First-principles data

hcp zirconium, biaxially strained by +3% in the (10$\bar{1}$0) plane, cell otherwise fixed
functional: r2SCAN
density of states within about 0.2 eV of the Fermi level: 0.906 states/eV per atom
energy relative to the unstrained cell: 28.23 meV/atom
mean in-plane stress, positive in tension: 6.158 GPa